Calculated properties

1. R-3m Pt3Te4(0001) on Fm-3m NaH(100): r²SCAN+rVV10 smallest cross-interface atomic separation 3.23 Å, interface dipole potential 0.592 eV
2. Nb5N6 (0001)/CdTe (111)B: r²SCAN+rVV10 smallest cross-interface atomic separation 2.32 Å, interface dipole potential -0.196 eV
3. Fm-3m Au(110) on Fm-3m PbF2(110), fit 4: r²SCAN+rVV10 smallest cross-interface atomic separation 2.49 Å, interface dipole potential 0.773 eV
4. Ti2GaC (0001)/MgO (100): r²SCAN+rVV10 smallest cross-interface atomic separation 2.39 Å, interface dipole potential 2.86 eV
5. Rh (111)/CuBSe2 (103): r²SCAN+rVV10 smallest cross-interface atomic separation 2.12 Å, interface dipole potential 0.739 eV
6. Im-3m V(110) on F-43m ZnSe(100): r²SCAN+rVV10 smallest cross-interface atomic separation 2.42 Å, interface dipole potential 1.29 eV
7. Ti3O (0001)/GaSb (111)A: r²SCAN+rVV10 smallest cross-interface atomic separation 2.61 Å, interface dipole potential 0.909 eV
8. LiBr (100)/Zn2SnO4 (001) [spinel (100)]: r²SCAN+rVV10 smallest cross-interface atomic separation 1.90 Å